BiAs (bismuth arsenide) (R3m) by PET-OMAD-S (machine-learned potential) (remark: without LO-TO splitting) -> ω_max(Γ) 148 cm-1
GeO2 (C2/c), +0.5% biaxial strain in the (001) plane by PBEsol -> a-axis length 9.229 Å, unit cell dimension b 4.989 Å, cell parameter along the c axis 9.034 Å, D_calc 3.656 g/cm^3, average nearest-neighbor distance ⟨dNN⟩ 1.738 Å, shortest O nearest-neighbour distance 1.722 Å; vs experiment: unstrained GeO2 (phase not stated): density = 4.228 g/cm³ (298 K)